Calculated properties

hexagonal Laves phase LaOs2 was studied in r2SCAN, where its energy of formation equals -0.06 eV/atom.

Nb2Ir2InBi [I-42d] was studied in r2SCAN, where its energy of formation equals -0.40 eV/atom.

Cs3Cu8Se6 [C2/m] was studied in r2SCAN, where its energy of formation equals -0.56 eV/atom.

Within r2SCAN, KSO3Cl [P-3m1] is found to have an energy of formation of -1.61 eV/atom.

La2ScAl2 [P4/mbm] was studied in r2SCAN, where its energy of formation equals -0.30 eV/atom.

Ni3CuAl4 [P4/mmm] was studied in r2SCAN, where its energy of formation equals -0.57 eV/atom.

Na3LiPu2O6 [C2/m] was studied in r2SCAN+U, where its energy of formation equals -2.64 eV/atom.

Cs2Er2US6 [C2/m] was studied in r2SCAN+rVV10, where its energy of formation equals -2.08 eV/atom.

La3MgN3 [P4/mmm] was studied in r2SCAN, where its energy of formation equals -1.25 eV/atom.

Within r2SCAN+rVV10, RbAuGa2Br8 [P-3] is found to have an energy of formation of -0.96 eV/atom.

Within r2SCAN, SrMgPdSn2 [P4/nmm] is found to have an energy of formation of -0.65 eV/atom.

Within r2SCAN+rVV10, AcMgPbI [R-3m] is found to have an energy of formation of -0.95 eV/atom.

Within r2SCAN, TaIrZn2 [Pmmn] is found to have an energy of formation of -0.34 eV/atom.

Within r2SCAN, Y12Rh6In [Im-3] is found to have an energy of formation of -0.64 eV/atom.

RbIF4 [C2/c] was studied in r2SCAN, where its energy of formation equals -2.02 eV/atom.

RbBi2Br7 [P-1] was studied in r2SCAN+rVV10, where its energy of formation equals -1.07 eV/atom.